DFT results

hexagonal gallium mononitride, V_{Ga}–Sn_{Ga} pair, charge +1, spin 3/2, about Cs symmetry, nucleus: Ga with 4 N at 1.92 to 1.95 Å, 3.91 Å from the atom with the most spin, mean of 2 alike | r2SCAN on HSE06 geometries (remark: the ground state is unsure; the isotropic part lacks core polarization; in a test radical the isotropic part was over 25% off the all-electron value) | isotropic hf interaction constant a of ⁶⁹Ga -36.7 MHz | dipolar hyperfine coupling T(⁶⁹Ga) (A∥ = A_iso + 2T) -0.34 MHz
beta-gallia, In_{Ga}–Be_{Ga} pair, charge 0, spin 1/2, on the Ga site with 4 O at a mean 1.84 Å and the Ga site with 6 O at a mean 2.00 Å, about C1 symmetry, nucleus: Ga with 6 O at 1.91 to 2.10 Å, 2.1 Å from the atom with the most spin | PBEsol on HSE06 geometries (remark: the isotropic part lacks core polarization) | isotropic hf interaction constant a of ⁶⁹Ga -44.3 MHz | dipolar hyperfine coupling T(⁶⁹Ga) (A∥ = A_iso + 2T) -0.75 MHz